ωB97X-D3(BJ) run on gaseous Zr(OMe)4(OMe2)⁺, doublet, cation of: (dimethyl ether)tetramethoxozirconium finished: shortest Zr-O distance (center to ligand) = 1.906 Å, longest Zr-O distance (center to ligand) = 2.290 Å, smallest O-Zr-O angle = 82 degrees, largest O-Zr-O angle = 174 degrees